First-principles data

1. hexagonal CW (space group #187), ε_biax = +1% in the (0001) plane: PBEsol (remark: without LO-TO splitting) maximum zone-center phonon frequency (no LO-TO splitting) 610 cm⁻¹